Crystal & Case & Functional & Remark & TS energy relative to separated reactants [eV] & Activation barrier from the adsorbed state [eV] & E$_{TS}$(inhibited) − E$_{TS}$(uninhibited), each at its best site [eV] & ΔE$_{rxn}$ (separated reactants → adsorbed products) [eV] & ΔE$_r$ for non-interacting reactants going to non-interacting products [eV] \\
\hline
amorphous SiO2 with 4.1 OH per nm² & reaction O-H* + MoO2Br2 → O-MoO2Br* + HBr at a full inhibitor layer of (dimethylamino)trimethylsilane (bound by SiMe3(NMe2) + H* → SiC3H9* + C2H7N; 2.8 per nm²), 1.45 nm² cell & ωB97M-V//r2SCAN+rVV10 & not checked against measurements; one patch of a glass that a learned potential made; the slab has a lower form & 0.79 & 1.30 & 0.77 & -0.04 & 0.22 \\